Simulation summary

- gas-phase dissociative electron attachment e⁻ + Te(OiPr)2 → Te(OiPr)⁻ + OiPr: B2GP-PLYP-D3(BJ)//ωB97X-D3(BJ) (remark: not checked against measurements) thermodynamic threshold energy at 0 K 0.68 eV
- gas-phase dissociative electron attachment e⁻ + VHEt3 → VEt3⁻ (rearranged) + H: PBE0-D3(BJ)//ωB97X-D3(BJ) (remark: not checked against measurements) thermodynamic threshold energy at 0 K 1.25 eV
- gas-phase dissociative ionization e⁻ + NbO(OH)(OiPr)2 → NbO(OH)(OiPr)⁺ + OiPr + 2 e⁻: ωB97M-V//ωB97X-D3(BJ) (remark: not checked against measurements) thermodynamic threshold energy at 0 K 11.93 eV
- gas-phase dissociative ionization of TiCl4(thf) forming THF⁺ and neutral TiCl4 plus 2 e⁻, thf: tetrahydrofuran: PBE0-D3(BJ)//ωB97X-D3(BJ) (remark: not checked against measurements) thermodynamic threshold energy at 0 K 9.61 eV
- gas-phase dissociative ionization e⁻ + TaEtCl3 → TaCl3 + C2H5⁺ + 2 e⁻: CCSD(T)//ωB97X-D3(BJ) (remark: not checked against measurements; a ground state's spin is unsure) thermodynamic threshold energy at 0 K 10.74 eV
- gas-phase dissociative electron attachment e⁻ + Cu(thd)2 → Cu(thd) + thd⁻, thd: 2,2,6,6-tetramethyl-3,5-heptanedionato: r2SCAN-D4//ωB97X-D3(BJ) (remark: not checked against measurements) thermodynamic threshold energy at 0 K 0.85 eV
- gas-phase dissociative electron attachment e⁻ + GaBr3(SMe2) → GaBr3⁻ + Me2S: CCSD(T)//ωB97X-D3(BJ) (remark: not checked against measurements) thermodynamic threshold energy at 0 K -0.87 eV
- gas-phase dissociative electron attachment e⁻ + Htriaz → (CH3)2CHNN⁻ (as loosely held pieces) + NHiPr, parent molecule: 1,3-diisopropyltriazene: CCSD(T)//ωB97X-D3(BJ) (remark: not checked against measurements) thermodynamic threshold energy at 0 K 1.20 eV